Calculated properties

Crystal; Symmetry; Case; Theory; Remark; Result
alpha-quartz silicon dioxide; P3_221; complex of interstitial H and N incorporated on the O sublattice, charge 0, atom: N with 1 H at 1.02 Å and 2 Si at 1.69 to 1.70 Å, part of the defect; PBEsol ΔSCF on r2SCAN geometries; such values missed their lab check; N 1s BE shift referenced to the nitrogen-on-oxygen defect with charge -1 3.54 eV
pristine W(110); -; "N atom (in C5H15N2Si; bonded to 2 C and Si) of reacted SiMe2(NMe2)2 (split into C5H15N2Si (on W) and CH3 (on W)), coverage 0.88 per nm²"; PBEsol ΔSCF on r2SCAN+rVV10 geometries; "not checked against measurements; other products may be lower"; ΔBE(N 1s) vs. N bonded to 2 C and Si in Me2Si(NMe2)2(g) after adding Φ of the adsorbate-free surface -0.47 eV
Ru(0001) slab with an ordered (2×2) overlayer of O adatoms in threefold hcp positions (¼ monolayer); -; "N atom (bonded to 3 C, and to Ru of the surface; one of 2 alike) of intact adsorbed 1,3-dimethylimidazol-2-ylidene, coverage 0.99 per nm²"; r2SCAN ΔSCF on r2SCAN+rVV10 geometries; "not checked against measurements; a bond of the surface opens"; "core-level N 1s binding-energy shift (relative to N bonded to 3 C in gaseous IMe, after adding the adsorbate-free surface's work function) -0.07 eV; initial-state part of the N 1s shift (relative to N bonded to 3 C in gaseous IMe, after adding the adsorbate-free surface's work function) 2.75 eV; final-state (screening) part of the N 1s shift (relative to N bonded to 3 C in gaseous IMe, after adding the adsorbate-free surface's work function) -2.82 eV"
w-aluminum nitride; -; As incorporated on the N sublattice, charge 0, atom: N with 4 Al at 1.91 to 1.92 Å, 4.9 Å from the defect; HSE06 ΔSCF on r2SCAN geometries; such values missed their lab check; ΔEB(N 1s) relative to the perfect crystal 0.22 eV
bare RuAl(110) surface; -; "N atom (bonded to 2 C and Ti, and to Ru of the surface; one of 2 alike) of intact adsorbed Ti(NMe2)4, coverage 1.00 per nm²"; RPBE ΔSCF on r2SCAN+rVV10 geometries; not checked against measurements; XPS chemical shift of N 1s relative to nitrogen bonded to 2 C and Ti in gaseous tetrakis(dimethylamido)titanium, corrected by adding the adsorbate-free substrate's work function 0.36 eV
A-type lanthanum(III) oxide; -; complex of an O vacancy and N incorporated on the O sublattice, charge -1, on the O site with 6 La at 2.73 Å and the O site with 4 La at 2.37 to 2.45 Å, atom: N with 4 La at 2.33 to 2.39 Å and 3 O at 2.97 Å, part of the defect; r2SCAN ΔSCF; such values missed their lab check; "N 1s BE shift referenced to the nitrogen-on-oxygen defect with charge -1 -0.06 eV; N 1s BE shift due to initial-state effects, relative to the N-on-O defect at q = -1 0.00 eV; final-state relaxation contribution to the N 1s BE shift (reference: N on the O sublattice at charge -1) -0.06 eV"
pristine Rh(111); -; "N atom (in C2H6N; bonded to 2 C, and to 2 Rh of the surface) of reacted Ta(NMe2)5 (split into C8H24N4Ta (on Rh) and C2H6N (on Rh)), coverage 1.01 per nm²"; PBEsol ΔSCF on r2SCAN+rVV10 geometries; "not checked against measurements; other products may be lower"; N 1s binding energy shift relative to the average over inequivalent N atoms bonded to 2 C and Ta in gas-phase Ta(NMe2)5, with the work function of the adsorbate-free surface added 0.95 eV
hydroxylated monoclinic HfO2(-111), with 2.3 terminal OH and 2.3 bridging OH per nm²; -; "N atom (in C2H6HfN; bonded to 2 C and Hf) of the adsorbed product of the step O-H* + (O)2Hf(NMe2)2* → (O)3Hf(NMe2)* + HNMe2 (earlier: Hf(NMe2)4 binds at O-H and loses NMe2 as HNMe2, then the grafted group loses NMe2 as HNMe2 to another O-H), coverage 0.76 per nm²"; HSE06 ΔSCF on r2SCAN+rVV10 geometries; "not checked against measurements; the product may have lower forms"; ΔEB(N 1s) vs. N bonded to 2 C and 1 Hf in Hf(NMe2)4(g) -0.48 eV